Computed values

When FeB2O4 (No. 2) is calculated with r²SCAN+U, the bulk modulus B_0 is 177 GPa. When NaNi3O6 (No. 12) is calculated with r²SCAN+rVV10, the bulk modulus B_0 is 79 GPa. When LuZrHgGa2 (No. 26) is calculated with r2SCAN, the bulk modulus B_0 is 96 GPa. When CeHgF6 (No. 11) (no spin) is calculated with r2SCAN, the bulk modulus B_0 is 70 GPa. We ran r²SCAN+rVV10 on CsBiTe2 (R-3m) and found that its bulk modulus B_0 is 29 GPa. We ran r2SCAN on Zr2RhPd (P4/mmm) and found that its bulk modulus B_0 is 161 GPa. When RbPdSn3 (P63/mmc) is calculated with r²SCAN+rVV10, the bulk modulus B_0 is 50 GPa. When CsIr2Ga2 (No. 139) is calculated with r2SCAN, the bulk modulus B_0 is 98 GPa. When RbTl5O3 (No. 157) is calculated with r²SCAN+rVV10, the bulk modulus B_0 is 27 GPa. When SnOsSe (No. 31) (no spin) is calculated with r2SCAN, the bulk modulus B_0 is 137 GPa. We ran r2SCAN on EuPdGe (P21/c) and found that its bulk modulus B_0 is 57 GPa. When CdTiTeO6 (P312) is calculated with r2SCAN, the bulk modulus B_0 is 129 GPa. We ran r2SCAN on ZrAl4C4 (No. 164) and found that its bulk modulus B_0 is 185 GPa. When Ti6CSb2N (No. 225) is calculated with PBE, the bulk modulus B_0 is 148 GPa. We ran r2SCAN on BaNi(CO3)2 (No. 167) and found that its bulk modulus B_0 is 88 GPa. When LaRhC2 (Amm2) is calculated with r2SCAN, the bulk modulus B_0 is 144 GPa. We ran r²SCAN+rVV10 on CsAuS3 (No. 15) and found that its bulk modulus B_0 is 18 GPa. When NaCaAu2Si2 (No. 187) (no spin) is calculated with r2SCAN, the bulk modulus B_0 is 76 GPa. When CsAuF4 (No. 71) is calculated with r²SCAN+rVV10, the bulk modulus B_0 is 28 GPa. When YCuGe (No. 194) is calculated with r2SCAN, the bulk modulus B_0 is 97 GPa. We ran r²SCAN+rVV10 on MoO3 (P63/m) and found that its bulk modulus B_0 is 44 GPa. We ran PBE on Au4Zn (No. 87) and found that its bulk modulus B_0 is 131 GPa. When BaMg2In2N4 (P-3m1) is calculated with r2SCAN, the bulk modulus B_0 is 112 GPa. When MgAu3 (No. 139) is calculated with PBE, the bulk modulus B_0 is 113 GPa.